Relaxed structures from a DFT study of these cases:
- B on Si's site with added H near the interface of pseudomorphic Si0.75Ge0.25 on Si(001)
- B on Si's site near the interface of pseudomorphic Si0.75Ge0.25 on Si(001)

They can include metastable forms and reference structures, such as a clean host or a free molecule. Learned potentials proposed many of the starting structures, and made any amorphous part.

A periodic cell (BGe30HSi209, charge -1, net moment 1 μB), relaxed in HSE06:
241
Lattice="12.174 0 0 0 12.174 0 0 0 32.9198" pbc="T T T"
Si 7.91 0.606 0.669
Si 11.56 1.861 0.673
Si 3.033 3.036 0.694
Si 6.672 4.291 0.668
Ge 10.334 5.478 0.696
Si 1.826 6.686 0.695
Si 5.465 7.93 0.69
Ge 9.117 9.137 0.698
Ge 0.627 10.31 0.675
Si 4.27 11.567 0.696
Si 2.402 4.852 2.048
Si 6.103 6.112 2.039
Ge 0.01 0.03 2.072
Si 3.658 1.218 2.064
Ge 7.304 2.449 2.069
Si 10.963 3.636 2.092
Si 9.748 7.312 2.109
Si 1.228 8.481 2.098
Si 4.854 9.742 2.074
Si 8.466 10.984 2.073
Si 0.598 4.279 3.449
Ge 4.245 5.499 3.428
Si 7.907 6.712 3.426
Si 1.863 0.613 3.456
Si 5.465 1.799 3.451
Si 9.16 3.031 3.468
Si 11.579 7.895 3.468
Si 3.037 9.139 3.457
Si 6.666 10.357 3.451
Ge 10.302 11.572 3.487
Si 6.085 0.006 4.833
Ge 8.53 4.881 4.848
Si 3.607 7.322 4.835
Si 7.292 8.519 4.781
Si 10.971 9.711 4.821
Si 2.465 10.978 4.817
Si 9.716 1.247 4.89
Ge 1.206 2.437 4.863
Ge 4.866 3.628 4.872
Si 0.002 6.079 4.852
Si 7.883 0.643 6.221
Si 1.82 6.683 6.223
Ge 5.478 7.885 6.202
Ge 9.132 9.079 6.199
Ge 0.618 10.37 6.22
Si 4.259 11.62 6.197
Si 11.53 1.827 6.27
Si 3.026 3.051 6.284
Si 6.705 4.253 6.263
Si 10.382 5.465 6.251
Si 12.171 0.031 7.646
Si 3.654 1.227 7.621
Si 7.301 2.441 7.623
Si 10.956 3.651 7.642
Si 2.426 4.879 7.626
Si 6.078 6.052 7.627
Si 9.719 7.247 7.62
Si 1.206 8.499 7.583
Ge 4.88 9.789 7.6
Ge 8.538 10.977 7.614
Si 1.832 0.632 8.994
Si 5.475 1.855 8.985
Si 9.123 3.03 9.002
Si 0.612 4.266 9.006
Si 4.26 5.443 8.993
Si 7.902 6.646 8.979
Ge 11.553 7.915 9.008
Ge 3.003 9.144 9.005
Si 6.709 10.356 9.007
Si 10.375 11.576 9.029
Ge 6.116 0.028 10.386
Si 9.73 1.212 10.376
Si 1.253 2.454 10.367
Si 4.865 3.644 10.39
Si 8.483 4.842 10.362
Si 0.025 6.075 10.393
Ge 3.658 7.266 10.417
Ge 7.314 8.502 10.386
Si 10.951 9.763 10.42
Si 2.373 10.988 10.381
Ge 10.317 5.508 11.746
Si 7.952 0.629 11.801
Ge 11.589 1.796 11.757
Si 3.045 3.053 11.77
Si 6.686 4.255 11.765
Si 1.807 6.67 11.805
Si 5.498 7.869 11.809
Si 9.136 9.163 11.792
Si 0.606 10.341 11.78
Ge 4.218 11.577 11.774
Si 7.321 2.453 13.142
Si 1.239 8.523 13.136
Si 3.61 1.24 13.164
Ge 10.953 3.659 13.194
Si 2.447 4.861 13.163
Si 6.093 6.057 13.176
Si 9.695 7.339 13.154
Ge 4.879 9.71 13.199
Si 8.53 10.972 13.171
Si 0.01 12.132 13.177
Si 1.827 0.569 14.536
Ge 5.477 1.827 14.547
Si 0.649 4.254 14.54
Si 4.261 5.471 14.547
Si 7.905 6.702 14.543
Ge 11.554 7.945 14.526
Si 10.355 11.557 14.537
Si 9.088 3.074 14.56
Si 3.017 9.101 14.569
Si 6.732 10.356 14.569
Ge 9.722 1.224 15.936
Ge 1.23 2.413 15.941
Si 4.867 3.674 15.949
Si 8.506 4.891 15.93
Ge 0.02 6.07 15.947
Si 3.655 7.289 15.925
Si 7.313 8.521 15.922
Si 10.948 9.772 15.942
Si 2.43 10.937 15.92
Si 6.088 12.147 15.947
Si 7.886 0.588 17.331
Si 11.562 1.831 17.349
Si 3.072 3.041 17.334
Si 6.689 4.28 17.304
Si 10.325 5.462 17.313
Si 1.863 6.699 17.331
Si 5.481 7.915 17.284
Si 9.132 9.127 17.294
Si 0.609 10.353 17.299
Si 4.251 11.549 17.291
Si 3.652 1.192 18.679
Si 7.3 2.443 18.658
Si 10.957 3.664 18.694
Si 2.441 4.864 18.687
Si 6.067 6.099 18.675
Si 9.744 7.303 18.659
Si 1.222 8.527 18.671
Si 4.865 9.731 18.657
Si 8.533 10.94 18.68
Si 0.004 12.166 18.682
Si 5.48 1.831 20.02
Si 9.126 3.034 20.031
Si 7.912 6.697 20.014
Si 11.564 7.908 20.029
Si 3.048 9.134 20.034
Si 6.694 10.341 20.017
Si 10.367 11.537 20.049
Si 1.826 0.575 20.059
Si 0.615 4.283 20.056
Si 4.24 5.498 20.061
Si 6.095 0.005 21.367
Si 9.748 1.204 21.384
Si 1.219 2.429 21.384
Si 4.862 3.653 21.386
Si 8.522 4.869 21.378
Si 0.034 6.122 21.427
Si 3.59 7.316 21.432
Si 7.306 8.519 21.376
Si 11.006 9.723 21.426
Si 2.405 10.91 21.441
Si 7.918 0.596 22.734
Si 11.584 1.779 22.745
Si 3.029 3.072 22.748
Si 6.697 4.258 22.736
Si 10.355 5.473 22.73
Si 5.477 7.899 22.717
Si 9.139 9.112 22.729
Si 4.273 11.564 22.724
Si 1.746 6.896 22.887
Si 0.672 10.125 22.889
Si 3.636 1.217 24.092
Si 7.306 2.427 24.088
Si 10.972 3.634 24.084
Si 2.413 4.939 24.071
Si 6.101 6.091 24.09
Si 9.802 7.313 24.1
B 1.171 8.492 24.073
Si 4.854 9.717 24.07
Si 8.515 10.937 24.09
Si 0.021 12.089 24.08
H 2.791 10.579 24.357
Si 2.771 9.168 25.214
Si 11.755 7.974 25.286
Si 5.468 1.831 25.44
Si 9.136 3.042 25.441
Si 0.616 4.279 25.446
Si 4.253 5.501 25.435
Si 7.946 6.706 25.434
Si 6.674 10.333 25.446
Si 10.349 11.557 25.447
Si 1.809 0.599 25.46
Si 0.003 6.145 26.746
Si 3.619 7.37 26.724
Si 10.991 9.701 26.747
Si 9.736 1.214 26.801
Si 1.21 2.446 26.794
Si 4.862 3.666 26.791
Si 8.524 4.873 26.796
Si 7.309 8.518 26.799
Si 2.393 10.927 26.799
Si 6.071 12.171 26.796
Si 10.362 5.502 28.127
Si 1.827 6.718 28.123
Si 5.449 7.926 28.115
Si 9.156 9.126 28.127
Si 4.237 11.546 28.141
Si 7.902 0.608 28.152
Si 11.562 1.838 28.159
Si 3.039 3.052 28.152
Si 6.689 4.265 28.15
Si 0.582 10.353 28.168
Si 12.166 0.011 29.52
Si 3.642 1.215 29.503
Si 7.293 2.435 29.513
Si 10.956 3.675 29.506
Si 2.434 4.891 29.496
Si 6.058 6.098 29.49
Si 9.731 7.305 29.503
Si 1.214 8.525 29.51
Si 4.87 9.735 29.503
Si 8.531 10.953 29.499
Si 7.888 6.705 30.85
Si 1.823 0.613 30.876
Si 5.465 1.825 30.876
Si 9.122 3.052 30.865
Si 0.615 4.276 30.866
Si 4.249 5.486 30.875
Si 11.56 7.908 30.86
Si 3.048 9.127 30.869
Si 6.696 10.348 30.86
Si 10.342 11.581 30.872
Si 9.736 1.23 32.24
Si 1.217 2.446 32.233
Si 4.849 3.655 32.239
Si 8.482 4.875 32.211
Si 0.015 6.101 32.23
Si 3.645 7.308 32.25
Si 7.271 8.518 32.222
Si 10.95 9.739 32.202
Si 2.473 10.963 32.221
Si 6.087 12.171 32.233

A periodic cell (BGe30HSi209, charge -1, net moment 1 μB), relaxed in HSE06:
241
Lattice="12.174 0 0 0 12.174 0 0 0 32.9198" pbc="T T T"
Si 7.915 0.601 0.663
Si 11.564 1.856 0.672
Si 3.037 3.031 0.691
Si 6.676 4.286 0.664
Ge 10.339 5.479 0.691
Si 1.829 6.685 0.691
Si 5.468 7.928 0.686
Ge 9.12 9.136 0.693
Ge 0.631 10.308 0.672
Si 4.272 11.564 0.694
Si 2.406 4.85 2.044
Si 6.106 6.109 2.034
Ge 0.014 0.027 2.072
Si 3.661 1.215 2.062
Ge 7.31 2.445 2.064
Si 10.968 3.635 2.087
Si 9.751 7.312 2.105
Si 1.232 8.479 2.095
Si 4.857 9.739 2.072
Si 8.471 10.982 2.069
Si 5.469 1.797 3.448
Si 0.602 4.277 3.446
Ge 4.249 5.498 3.425
Si 7.91 6.711 3.422
Si 6.67 10.355 3.448
Si 1.867 0.612 3.454
Si 9.164 3.03 3.464
Si 11.582 7.894 3.466
Si 3.041 9.137 3.455
Ge 10.305 11.57 3.485
Si 6.089 0.005 4.83
Ge 8.534 4.88 4.845
Si 0.006 6.078 4.849
Si 3.611 7.32 4.832
Si 7.295 8.517 4.778
Si 10.975 9.71 4.82
Si 2.469 10.977 4.816
Si 9.72 1.247 4.887
Ge 1.21 2.436 4.861
Ge 4.87 3.627 4.869
Si 7.887 0.644 6.219
Si 10.385 5.465 6.249
Si 1.823 6.683 6.22
Ge 5.481 7.885 6.2
Ge 9.135 9.079 6.197
Ge 0.621 10.37 6.218
Si 4.263 11.619 6.196
Si 11.534 1.827 6.268
Si 3.03 3.051 6.282
Si 6.709 4.253 6.26
Si 0.001 0.031 7.644
Si 3.658 1.227 7.62
Si 7.305 2.441 7.621
Si 10.959 3.652 7.641
Si 2.43 4.879 7.624
Si 6.081 6.052 7.625
Si 9.723 7.247 7.619
Si 1.21 8.499 7.582
Ge 4.883 9.789 7.598
Ge 8.541 10.977 7.613
Si 1.835 0.633 8.993
Si 5.478 1.857 8.983
Si 9.127 3.031 9.001
Si 0.616 4.268 9.005
Si 4.263 5.444 8.992
Si 7.905 6.647 8.978
Ge 11.556 7.917 9.007
Ge 3.007 9.145 9.004
Si 6.713 10.357 9.006
Si 10.378 11.578 9.028
Ge 6.12 0.03 10.386
Si 9.733 1.214 10.376
Si 1.256 2.455 10.367
Si 4.868 3.646 10.389
Si 8.486 4.843 10.361
Si 0.028 6.076 10.392
Ge 3.661 7.268 10.416
Ge 7.317 8.503 10.386
Si 10.954 9.765 10.419
Si 2.377 10.99 10.38
Ge 10.32 5.511 11.746
Si 7.955 0.631 11.8
Ge 11.592 1.799 11.758
Si 3.048 3.055 11.77
Si 6.689 4.257 11.764
Si 1.81 6.672 11.804
Si 5.501 7.871 11.809
Si 9.14 9.165 11.791
Si 0.609 10.344 11.779
Ge 4.222 11.58 11.774
Si 7.324 2.456 13.142
Si 1.242 8.526 13.136
Si 3.614 1.243 13.165
Ge 10.956 3.662 13.195
Si 2.451 4.864 13.163
Si 6.096 6.06 13.176
Si 9.698 7.341 13.154
Ge 4.882 9.712 13.199
Si 8.534 10.975 13.171
Si 0.014 12.134 13.177
Si 1.83 0.573 14.536
Ge 5.481 1.83 14.548
Si 0.653 4.258 14.541
Si 4.263 5.475 14.548
Si 7.907 6.705 14.544
Ge 11.557 7.949 14.526
Si 10.358 11.561 14.538
Si 9.09 3.078 14.56
Si 3.02 9.104 14.569
Si 6.735 10.36 14.569
Ge 9.725 1.228 15.937
Ge 1.234 2.417 15.941
Si 4.869 3.678 15.949
Si 8.508 4.896 15.931
Ge 0.025 6.075 15.948
Si 3.659 7.294 15.926
Si 7.316 8.525 15.923
Si 10.951 9.776 15.944
Si 2.434 10.941 15.921
Si 6.092 12.15 15.949
Si 7.89 0.591 17.333
Si 11.564 1.837 17.348
Si 3.075 3.046 17.335
Si 6.69 4.286 17.305
Si 10.329 5.468 17.312
Si 1.867 6.706 17.333
Si 5.484 7.921 17.285
Si 9.135 9.132 17.297
Si 0.613 10.357 17.301
Si 4.254 11.554 17.293
Si 3.652 1.196 18.68
Si 7.3 2.447 18.658
Si 10.96 3.671 18.695
Si 2.445 4.87 18.688
Si 6.069 6.105 18.677
Si 9.749 7.308 18.659
Si 1.23 8.535 18.677
Si 4.867 9.736 18.66
Si 8.536 10.944 18.686
Si 0.006 12.172 18.68
Si 5.48 1.836 20.021
Si 9.127 3.039 20.028
Si 7.917 6.699 20.012
Si 11.57 7.912 20.03
Si 3.055 9.142 20.046
Si 6.696 10.344 20.023
Si 1.823 0.581 20.058
Si 0.618 4.292 20.057
Si 4.24 5.511 20.063
Si 10.374 11.54 20.052
Si 6.1 0.013 21.372
Si 9.749 1.209 21.381
Si 1.22 2.437 21.379
Si 4.866 3.664 21.382
Si 8.526 4.872 21.377
Si 0.04 6.13 21.432
Si 3.601 7.33 21.448
Si 7.321 8.519 21.377
Si 11.015 9.725 21.431
Si 2.409 10.921 21.448
Si 7.923 0.599 22.737
Si 11.582 1.789 22.739
Si 3.027 3.095 22.738
Si 6.701 4.262 22.734
Si 10.358 5.477 22.729
Si 5.497 7.907 22.719
Si 9.148 9.116 22.732
Si 4.265 11.608 22.719
Si 1.747 6.914 22.898
Si 0.673 10.136 22.896
H 3.295 9.23 23.45
Si 4.78 9.723 24.039
Si 3.641 1.253 24.084
Si 7.31 2.431 24.087
Si 10.973 3.638 24.083
Si 2.41 4.95 24.072
Si 6.108 6.093 24.091
Si 9.797 7.311 24.102
B 1.164 8.509 24.106
Si 8.513 10.938 24.09
Si 0.013 12.101 24.071
Si 11.737 7.971 25.301
Si 2.777 9.047 25.293
Si 1.813 0.609 25.433
Si 5.476 1.831 25.44
Si 9.139 3.043 25.441
Si 0.618 4.273 25.444
Si 4.26 5.485 25.432
Si 7.946 6.703 25.438
Si 6.67 10.337 25.447
Si 10.348 11.557 25.445
Si 0.001 6.135 26.749
Si 3.618 7.338 26.733
Si 10.983 9.702 26.748
Si 2.423 10.917 26.733
Si 9.739 1.214 26.799
Si 1.216 2.438 26.793
Si 4.869 3.659 26.793
Si 8.526 4.871 26.798
Si 7.308 8.519 26.794
Si 6.081 12.172 26.794
Si 10.362 5.497 28.13
Si 1.826 6.696 28.129
Si 5.451 7.921 28.111
Si 9.152 9.126 28.129
Si 0.605 10.352 28.129
Si 4.24 11.54 28.119
Si 7.907 0.608 28.152
Si 11.567 1.833 28.156
Si 3.044 3.043 28.15
Si 6.693 4.262 28.152
Si 3.645 1.202 29.493
Si 7.297 2.433 29.514
Si 10.96 3.669 29.506
Si 2.434 4.876 29.502
Si 6.061 6.096 29.488
Si 9.734 7.304 29.502
Si 1.223 8.526 29.491
Si 4.87 9.733 29.493
Si 8.532 10.952 29.498
Si 0.005 12.173 29.503
Si 7.892 6.703 30.849
Si 11.568 7.91 30.85
Si 1.827 0.607 30.87
Si 5.467 1.817 30.87
Si 9.127 3.048 30.865
Si 0.616 4.267 30.87
Si 4.252 5.481 30.873
Si 3.051 9.124 30.861
Si 6.695 10.347 30.854
Si 10.352 11.575 30.862
Si 9.744 1.223 32.234
Si 1.22 2.437 32.231
Si 4.852 3.649 32.235
Si 8.487 4.873 32.209
Si 0.02 6.101 32.223
Si 3.648 7.305 32.245
Si 7.272 8.516 32.217
Si 10.955 9.736 32.197
Si 2.476 10.959 32.217
Si 6.089 12.167 32.231

A periodic cell (BGe30HSi209, charge -2), relaxed in HSE06:
241
Lattice="12.174 0 0 0 12.174 0 0 0 32.9198" pbc="T T T"
Si 7.912 0.601 0.665
Si 11.562 1.856 0.673
Si 3.035 3.032 0.692
Si 6.675 4.288 0.667
Ge 10.338 5.474 0.694
Si 1.829 6.683 0.691
Si 5.468 7.927 0.686
Ge 9.12 9.134 0.694
Ge 0.631 10.306 0.67
Si 4.272 11.563 0.692
Si 2.404 4.849 2.046
Si 6.106 6.111 2.037
Ge 0.012 0.025 2.07
Si 3.66 1.214 2.062
Ge 7.307 2.445 2.066
Si 10.966 3.632 2.091
Si 9.751 7.309 2.107
Si 1.23 8.477 2.095
Si 4.856 9.739 2.072
Si 8.469 10.98 2.07
Si 5.467 1.796 3.45
Si 0.6 4.275 3.448
Ge 4.248 5.497 3.426
Si 7.91 6.71 3.425
Si 6.669 10.354 3.449
Si 1.866 0.609 3.454
Si 9.162 3.027 3.466
Si 11.582 7.892 3.467
Si 3.04 9.136 3.455
Ge 10.304 11.568 3.486
Si 6.088 0.003 4.832
Ge 8.532 4.878 4.847
Si 3.609 7.319 4.834
Si 7.294 8.516 4.78
Si 10.973 9.707 4.821
Si 2.468 10.975 4.816
Si 9.718 1.244 4.89
Ge 1.209 2.434 4.862
Ge 4.868 3.625 4.871
Si 0.004 6.076 4.851
Si 7.885 0.641 6.221
Si 1.822 6.681 6.222
Ge 5.479 7.882 6.202
Ge 9.134 9.076 6.199
Ge 0.62 10.368 6.22
Si 4.261 11.617 6.197
Si 11.533 1.825 6.27
Si 3.029 3.049 6.284
Si 6.707 4.251 6.262
Si 10.384 5.462 6.251
Si -0.001 0.028 7.646
Si 3.656 1.224 7.622
Si 7.303 2.438 7.623
Si 10.958 3.649 7.643
Si 2.428 4.877 7.626
Si 6.08 6.05 7.627
Si 9.721 7.244 7.621
Si 1.208 8.496 7.583
Ge 4.882 9.786 7.6
Ge 8.54 10.975 7.615
Si 1.834 0.63 8.996
Si 5.477 1.853 8.986
Si 9.125 3.028 9.003
Si 0.614 4.264 9.007
Si 4.262 5.441 8.995
Si 7.903 6.644 8.981
Ge 11.554 7.914 9.009
Ge 3.005 9.142 9.007
Si 6.711 10.354 9.008
Si 10.377 11.574 9.031
Ge 6.117 0.026 10.388
Si 9.732 1.211 10.378
Si 1.254 2.452 10.369
Si 4.867 3.642 10.392
Si 8.485 4.84 10.364
Si 0.027 6.073 10.395
Ge 3.659 7.265 10.419
Ge 7.316 8.5 10.388
Si 10.953 9.762 10.422
Si 2.375 10.987 10.383
Ge 10.319 5.506 11.749
Si 7.953 0.627 11.803
Ge 11.591 1.795 11.76
Si 3.046 3.052 11.773
Si 6.687 4.254 11.766
Si 1.809 6.669 11.807
Si 5.5 7.868 11.812
Si 9.138 9.161 11.794
Si 0.608 10.34 11.783
Ge 4.22 11.576 11.778
Si 7.322 2.452 13.144
Si 1.24 8.522 13.14
Si 3.611 1.239 13.168
Ge 10.954 3.657 13.198
Si 2.449 4.86 13.166
Si 6.095 6.056 13.178
Si 9.698 7.337 13.157
Ge 4.88 9.708 13.204
Si 8.531 10.971 13.173
Si 0.012 12.13 13.181
Si 1.828 0.569 14.541
Si 0.651 4.253 14.544
Si 7.907 6.701 14.546
Ge 11.555 7.944 14.531
Si 10.356 11.556 14.541
Ge 5.478 1.827 14.55
Si 9.087 3.073 14.563
Si 4.262 5.472 14.55
Si 3.018 9.1 14.574
Si 6.734 10.356 14.574
Ge 9.721 1.223 15.939
Ge 1.231 2.413 15.947
Si 8.508 4.89 15.934
Si 3.657 7.289 15.931
Si 7.316 8.52 15.926
Si 10.949 9.771 15.948
Si 2.432 10.937 15.926
Si 4.868 3.676 15.951
Ge 0.022 6.068 15.952
Si 6.088 12.147 15.951
Si 7.885 0.587 17.336
Si 3.076 3.043 17.338
Si 6.69 4.281 17.309
Si 10.326 5.462 17.318
Si 1.864 6.699 17.337
Si 5.485 7.916 17.288
Si 9.133 9.127 17.302
Si 0.609 10.353 17.306
Si 4.253 11.549 17.298
Si 11.56 1.829 17.352
Si 3.654 1.195 18.683
Si 7.298 2.443 18.663
Si 10.957 3.662 18.699
Si 2.443 4.865 18.694
Si 6.069 6.1 18.681
Si 9.748 7.303 18.666
Si 1.221 8.526 18.678
Si 4.868 9.73 18.663
Si 8.531 10.94 18.688
Si 0 12.167 18.686
Si 5.482 1.828 20.029
Si 9.124 3.035 20.036
Si 7.915 6.699 20.02
Si 11.563 7.914 20.04
Si 3.048 9.135 20.035
Si 6.693 10.342 20.029
Si 1.825 0.577 20.056
Si 0.614 4.28 20.061
Si 4.242 5.504 20.069
Si 10.366 11.529 20.057
Si 6.08 0.001 21.384
Si 9.745 1.202 21.386
Si 1.221 2.428 21.39
Si 4.863 3.654 21.39
Si 8.521 4.87 21.386
Si 0.038 6.121 21.429
Si 3.596 7.322 21.443
Si 7.308 8.515 21.386
Si 11.029 9.733 21.446
Si 2.408 10.915 21.434
Si 7.915 0.592 22.738
Si 11.577 1.784 22.749
Si 6.694 4.26 22.746
Si 10.357 5.479 22.735
Si 5.482 7.91 22.733
Si 9.148 9.116 22.728
Si 4.252 11.558 22.741
Si 3.032 3.077 22.755
Si 1.746 6.892 22.893
Si 0.719 10.148 22.922
Si 3.634 1.22 24.092
Si 7.306 2.424 24.092
Si 10.974 3.64 24.089
Si 2.423 4.942 24.081
Si 6.088 6.09 24.102
Si 9.801 7.318 24.108
B 1.162 8.475 24.064
Si 4.844 9.719 24.083
Si 8.516 10.934 24.096
Si 0.018 12.101 24.084
H 2.418 10.724 24.177
Si 2.748 9.316 25.099
Si 11.762 7.971 25.287
Si 5.466 1.827 25.443
Si 9.137 3.042 25.444
Si 0.618 4.284 25.45
Si 7.941 6.706 25.435
Si 6.675 10.322 25.439
Si 10.348 11.561 25.446
Si 1.812 0.598 25.452
Si 4.244 5.521 25.466
Si 3.576 7.446 26.664
Si 10.998 9.703 26.745
Si 9.738 1.214 26.804
Si 1.216 2.446 26.789
Si 4.861 3.666 26.786
Si 8.523 4.873 26.797
Si 0.014 6.149 26.755
Si 7.299 8.511 26.807
Si 2.41 10.936 26.788
Si 6.073 12.161 26.793
Si 7.901 0.604 28.149
Si 10.367 5.5 28.125
Si 1.86 6.711 28.111
Si 5.417 7.904 28.092
Si 9.157 9.121 28.121
Si 4.24 11.542 28.145
Si 11.568 1.837 28.157
Si 3.041 3.05 28.153
Si 6.686 4.263 28.15
Si 0.602 10.35 28.159
Si 12.172 0.003 29.512
Si 3.648 1.212 29.5
Si 7.293 2.433 29.511
Si 10.958 3.671 29.506
Si 2.432 4.889 29.496
Si 6.058 6.104 29.484
Si 9.734 7.302 29.502
Si 1.222 8.513 29.497
Si 4.876 9.719 29.492
Si 8.533 10.948 29.495
Si 7.89 6.7 30.846
Si 1.827 0.609 30.871
Si 5.467 1.824 30.876
Si 9.124 3.049 30.863
Si 0.619 4.269 30.866
Si 4.252 5.482 30.871
Si 11.567 7.905 30.853
Si 3.052 9.123 30.86
Si 6.696 10.341 30.852
Si 10.347 11.578 30.866
Si 9.739 1.225 32.237
Si 1.218 2.439 32.232
Si 4.851 3.655 32.239
Si 8.486 4.873 32.209
Si 0.018 6.097 32.226
Si 3.648 7.305 32.245
Si 7.274 8.514 32.218
Si 10.953 9.734 32.196
Si 2.476 10.958 32.215
Si 6.089 12.165 32.228
